First-principles data

RPBE//rev-vdW-DF2 predicts that adsorbed HCOOH splitting into adsorbed HCO and OH on Ir(111) predosed with 1.2 (EtCp) per nm² (1.61 nm² cell) (remark: the clean surface's cell may differ in width) has a change in apparent activation energy relative to the clean surface, both measured from the gas phase of 0.08 eV.
optB88-vdW//rev-vdW-DF2 gives the reaction SiCl3* → SiCl2* + Cl* on Ni-terminated δ-Ni2Si(100) (axes b < a < c) precovered with 13.4 Si per nm² (1.05 nm² cell) (remark: the same calculation in rev-vdW-DF2 missed its lab check on clean surfaces' barriers; the barrier may be too high, as the path starts above the reactants' lowest state; the saddle has no imaginary mode on a rigid slab; the surface itself rearranges) a change in apparent activation energy relative to the clean surface, both measured from the gas phase of 0.69 eV.
r2SCAN+rVV10//rev-vdW-DF2 gives the decomposition of SiH2Cl2* to SiH2Cl* + Cl* over silicon-terminated NiSi2(111) with preadsorbed nickel (15.6 atoms/nm²) (1.15 nm² cell) (remark: the same calculation in rev-vdW-DF2 missed its lab check on clean surfaces' barriers; it binds differently on the clean surface) a change in apparent activation energy relative to the clean surface, both measured from the gas phase of -2.33 eV.
RPBE//rev-vdW-DF2 predicts that the reaction HCOOH* → HCOO* + H* on Mo(110) precovered with 2.3 (EtCp) per nm² (1.75 nm² cell) (remark: the clean surface's cell may differ in width) has a change in apparent activation energy relative to the clean surface, both measured from the gas phase of 0.08 eV.
RPBE//rev-vdW-DF2 predicts that the reaction Rh(C2H4)2(acac)* → Rh(C2H4)2* + acac* on Rh(211) precovered with 4.5 Si per nm² (1.78 nm² cell, acac: acetylacetonate) (remark: it binds differently on the clean surface) has a change in apparent activation energy relative to the clean surface, both measured from the gas phase of 0.11 eV.
RPBE//rev-vdW-DF2 gives the reaction MoH2Cp2* → MoHCp2* + H* on Si-terminated tetragonal MoSi2(112) precovered with 3.6 N(CH3)2 per nm² (1.65 nm² cell) (remark: it binds differently on the clean surface) a change in apparent activation energy relative to the clean surface, both measured from the gas phase of 2.80 eV.
rev-vdW-DF2 predicts that the reaction Al(CH3CH(CH2)CH3)3* → Al(CH3CH(CH2)CH3)2* + CH3CH(CH2)CH3* on Al/Ni-terminated NiAl(110) precovered with 1.8 dmap per nm² (1.64 nm² cell, dmap: 1-dimethylamino-2-propoxide) (remark: this method missed its lab check on clean surfaces' barriers; the layer rearranges into a higher form than its reference, and a lower one may exist; the search may have missed a lower arrangement of the layer; it binds differently on the clean surface) has a change in apparent activation energy relative to the clean surface, both measured from the gas phase of 1.11 eV.
r2SCAN+rVV10//rev-vdW-DF2 gives the reaction Co(iPr-amd)2* → Co(CH3CH(CH3)NC(CH2)NCH(CH3)CH3)(iPr-amd)* + H* on Si-terminated CoSi2(111) precovered with 4.0 CH3 per nm² (1.49 nm² cell, iPr-amd: N,N'-diisopropylacetamidinate) (remark: the same calculation in rev-vdW-DF2 missed its lab check on clean surfaces' barriers; the clean surface was searched harder than the layer; may be bound too weakly, as this method favours another spin; it binds differently on the clean surface) a change in apparent activation energy relative to the clean surface, both measured from the gas phase of 2.38 eV.
rev-vdW-DF2 predicts that Ru(dmbd)(CO)3* → Ru(CO)3* + dmbd* on Ru(0001) at 7.5 CO per nm² precoverage (1.59 nm² cell, dmbd: 2,3-dimethylbutadiene) (remark: this method missed its lab check on clean surfaces' barriers; the clean surface's value is doubtful; DFT didn't follow the whole path; an earlier saddle may be higher) has a change in apparent activation energy relative to the clean surface, both measured from the gas phase of 1.43 eV.
RPBE//rev-vdW-DF2 gives the reaction Ni(CH2CHCH2)(Cp)* → Ni(cyclo[CCHCHCHCH])(CH2CHCH2)* + H* on Ni/Si-terminated NiSi(111) precovered with 2.6 Si per nm² (1.16 nm² cell) (remark: it binds differently on the clean surface) a change in apparent activation energy relative to the clean surface, both measured from the gas phase of 0.34 eV.